When trigonal MgSnF6 (magnesium hexafluorostannate) (P312, #149) is calculated with PBE0, the calculated smallest direct gap is 8.354 eV.

We ran DFT-r2SCAN on tetragonal MoWSe6 (P4mm, #99) and found that its density is 4.490 g/cm³, its mean distance to the nearest neighbour is 2.337 Å, its lattice constant a is 6.653 Å, its lattice constant c is 6.296 Å and its mean distance from the Se site to its first shell of neighbours is 2.401 Å.

We ran DFT-PBEsol on monoclinic Y2Ag2ZrTiS8 (C2/m, #12) and found that its energy of formation is -1.41 eV/atom.

When orthorhombic Zn2GaIn (Pmma, #51) is calculated with DFT (LDA), the density of states within about 0.2 eV of the Fermi level is 0.343 states/eV per atom.